Calculated properties

P4/mbm Hf₃Si₂(110) on R3̄m RbPrSe₂(101̄4) was studied in r²SCAN+rVV10 with HSE06 band edges (remark: this method failed a lab check: a barrier's change between two metals on one substrate; 4f levels left out), where its n-type Schottky barrier equals 0.479 eV and its p-type Schottky barrier equals 2.04 eV.
I4/mmm NbPd3(112) on P63mc AlN(11-20) was studied in r²SCAN+rVV10 with HSE06 band edges (remark: this method failed a lab check: a barrier's change between two metals on one substrate), where its n-type Schottky barrier equals 2.84 eV and its p-type Schottky barrier equals 2.80 eV.
Within r²SCAN+rVV10 with HSE06 band edges, the fluorite-type PbF₂(111)/Bi(0001) interface is found to have an n-type Schottky barrier of 2.39 eV.
P4/nmm ZrSiS(001) on P3̄m1 Ge₂As₂Te₅(0001) was studied in r²SCAN+rVV10 with HSE06 band edges (remark: this method failed a lab check: a barrier's change between two metals on one substrate), where its n-type Schottky barrier equals 0.320 eV and its p-type Schottky barrier equals 0.132 eV.
Within r²SCAN with hybrid band edges, a-Si₀.₇Sc₀.₃O₁.₁₃N₀.₄₈ deposited on GaN (remark: a learned potential made the glass; this method failed a lab check: barrier for electrons) is found to have a conduction band offset (Si₀.₇Sc₀.₃O₁.₁₃N₀.₄₈ relative to GaN) of 2.58 eV.
Fm3̄m Al(111) on P2₁/c Ba₂Bi₂O₅(100) was studied in r²SCAN+rVV10 with HSE06 band edges (remark: this method failed a lab check: a barrier's change between two metals on one substrate), where its n-type Schottky barrier equals 0.447 eV and its p-type Schottky barrier equals 2.28 eV.
Within r²SCAN+rVV10 with HSE06 band edges, Pm3̄m Ni₃Si(100) on C2/c Y₂SiO₅(201̄) (remark: this method failed a lab check: a barrier's change between two metals on one substrate) is found to have an n-type Schottky barrier of 2.74 eV and a p-type Schottky barrier of 3.82 eV.
P63/mmc Re(0001) on R-3c Ga2O3(0001) was studied in r²SCAN+rVV10 with HSE06 band edges (remark: this method failed a lab check: a barrier's change between two metals on one substrate), where its n-type Schottky barrier equals 0.598 eV and its p-type Schottky barrier equals 4.04 eV.
P63/mmc Zr(0001) on I-4 Cu2ZnSnSe4(100) was studied in r²SCAN+rVV10 with HSE06 band edges (remark: this method failed a lab check: a barrier's change between two metals on one substrate), where its n-type Schottky barrier equals 0.424 eV and its p-type Schottky barrier equals 0.339 eV.
Cu(111) on NaF(110) (rock salt structure) was studied in r²SCAN+rVV10 with HSE06 band edges, where its n-type Schottky barrier equals 3.75 eV.
Fm-3m Cu(100) on Fm-3m Ba2MgWO6(100) was studied in r²SCAN+rVV10 with HSE06 band edges (remark: this method failed a lab check: a barrier's change between two metals on one substrate), where its n-type Schottky barrier equals 0.567 eV and its p-type Schottky barrier equals 3.72 eV.
Within r²SCAN+rVV10 with HSE06 band edges, R3̄ Mo₃Te₄(101̄1) on C2/c NdNbO₄(110) (remark: this method failed a lab check: a barrier's change between two metals on one substrate; 4f levels left out) is found to have an n-type Schottky barrier of 3.29 eV and a p-type Schottky barrier of 1.89 eV.
Within r²SCAN+rVV10 with HSE06 band edges, ML MoS₂ in contact with Mo(100) (remark: the sheet didn't stay whole; this method failed a lab check: a barrier's change between two contacts, against spectra) is found to have an n-type Schottky barrier of 0.729 eV and a p-type Schottky barrier of 1.35 eV.
Within r²SCAN+rVV10 with HSE06 band edges, P3̄m1 ZrTe₂(0001) on Pnma Tl₂BeF₄(100) (remark: this method failed a lab check: a barrier's change between two metals on one substrate) is found to have an n-type Schottky barrier of 3.01 eV and a p-type Schottky barrier of 2.06 eV.
Fm3̄m Au(100) on I4̄2m Cu₂ZnSiTe₄(001) was studied in r²SCAN+rVV10 with HSE06 band edges (remark: this method failed a lab check: a barrier's change between two metals on one substrate), where its n-type Schottky barrier equals 0.523 eV and its p-type Schottky barrier equals 0.355 eV.
Within r²SCAN+rVV10 with HSE06 band edges, the wolframite-type MgWO₄(010)/Au(001) interface is found to have an n-type Schottky barrier of 1.49 eV.
Fm-3m TiN(100) on R-3m RbHoSe2(10-14), fit 2 was studied in r²SCAN+rVV10 with HSE06 band edges (remark: this method failed a lab check: a barrier's change between two metals on one substrate; 4f levels left out), where its n-type Schottky barrier equals 0.669 eV and its p-type Schottky barrier equals 1.89 eV.
Within r²SCAN with HSE06 band edges, a CoSi/CdTe(001) Schottky contact (remark: this method failed a lab check: a barrier's change between two contacts on one III–V crystal; this method failed a lab check: a barrier's change between two nitrides or other such compounds on Si or Ge) is found to have an n-type Schottky barrier of 0.382 eV and a p-type Schottky barrier of 0.861 eV.
Within r²SCAN+rVV10 with HSE06 band edges, the orthorhombic perovskite-type LaScO₃(100)/TiAl(101) interface is found to have an n-type Schottky barrier of 1.43 eV.
Fm-3m Rh(100) on Pmc21 AlGaN2(010) [wurtzite (10-10)] was studied in r²SCAN+rVV10 with HSE06 band edges (remark: this method failed a lab check: a barrier's change between two metals on one substrate), where its n-type Schottky barrier equals 2.42 eV and its p-type Schottky barrier equals 1.97 eV.
P3̄m1 PtSe₂(0001) on Pmn2₁ Cu₂MgSiS₄(010) was studied in r²SCAN+rVV10 with HSE06 band edges (remark: this method failed a lab check: a barrier's change between two metals on one substrate), where its n-type Schottky barrier equals 2.23 eV and its p-type Schottky barrier equals 0.875 eV.
Within r²SCAN+rVV10 with HSE06 band edges, Fm-3m Yb(100) on P4/nmm SrHCl(001) (remark: this method failed a lab check: a barrier's change between two metals on one substrate) is found to have an n-type Schottky barrier of 0.386 eV and a p-type Schottky barrier of 4.66 eV.
a ZrGe/Si(100) Schottky contact was studied in r²SCAN with HSE06 band edges, where its n-type Schottky barrier equals 0.324 eV and its p-type Schottky barrier equals 0.795 eV.
Within r²SCAN+rVV10 with HSE06 band edges, I4/mmm MoSi2(110) on P63/mmc MoTe2(0001), fit 2 (remark: this method failed a lab check: a barrier's change between two metals on one substrate) is found to have an n-type Schottky barrier of 0.319 eV and a p-type Schottky barrier of 0.889 eV.
Within r²SCAN+rVV10 with HSE06 band edges, ML SnSe in contact with As(0001) (remark: this method failed a lab check: a barrier's change between two contacts, against spectra) is found to have an n-type Schottky barrier of 1.11 eV and a p-type Schottky barrier of 0.431 eV.
Within r²SCAN+rVV10 with HSE06 band edges, P6₃/mmc Tc(101̄0) on I4̄2d ZnSnP₂(101) (remark: this method failed a lab check: a barrier's change between two metals on one substrate) is found to have an n-type Schottky barrier of 1.19 eV and a p-type Schottky barrier of 0.531 eV.
P63/mmc Sr(10-11) on P-4m2 AlInP2(100) [zincblende (110)] was studied in r²SCAN+rVV10 with HSE06 band edges (remark: this method failed a lab check: a barrier's change between two metals on one substrate), where its n-type Schottky barrier equals 1.40 eV and its p-type Schottky barrier equals 0.791 eV.
a GdSi/InP(110) Schottky contact was studied in r²SCAN with HSE06 band edges (remark: this method failed a lab check: a barrier's change between two contacts on one III–V crystal; this method failed a lab check: a barrier's change between two nitrides or other such compounds on Si or Ge; 4f levels left out), where its n-type Schottky barrier equals 0.131 eV and its p-type Schottky barrier equals 1.21 eV.
I41/amd WB(001) on Pmmm KAuO2(001) was studied in r²SCAN+rVV10 with HSE06 band edges (remark: this method failed a lab check: a barrier's change between two metals on one substrate), where its n-type Schottky barrier equals 2.01 eV and its p-type Schottky barrier equals 0.893 eV.
Pm3̄m HoMg(110) on F4̄3m AlSb(110) was studied in r²SCAN+rVV10 with HSE06 band edges (remark: this method failed a lab check: a barrier's change between two metals on one substrate; 4f levels left out), where its n-type Schottky barrier equals 0.816 eV and its p-type Schottky barrier equals 0.739 eV.
I41/amd Mo2N(101) on F-43m GaN(110) was studied in r²SCAN+rVV10 with HSE06 band edges (remark: this method failed a lab check: a barrier's change between two metals on one substrate), where its n-type Schottky barrier equals 0.572 eV and its p-type Schottky barrier equals 2.43 eV.
Mo(110) on Zr-ended CaZrO3(010) (orthorhombic perovskite structure) was studied in r²SCAN+rVV10 with HSE06 band edges, where its n-type Schottky barrier equals 1.71 eV.